tetragonal BeGaAlTe4 (I-4, #82) (+1.6% (001) biaxial strain) was studied in PET-MAD-S 1.6+D3(BJ) (machine-learned potential), where its minimum optical phonon frequency ω_min at the Γ point (imaginary modes negative) equals 73.99 cm-1.